Q: What does ωB97X-D3(BJ) give for the reaction of Pt(NH2)2F4 with NH3 to form Pt(NH2)3F3 and HF in the gas phase (remark: spin-contaminated; a species has a lower, rearranged form)?
A: The molar reaction entropy Δ_rS at T = 298 K and p = 1 bar is -11.3 J/(mol K) and the vibrational zero-point term in Δ_rH is -0.4 kJ mol⁻¹.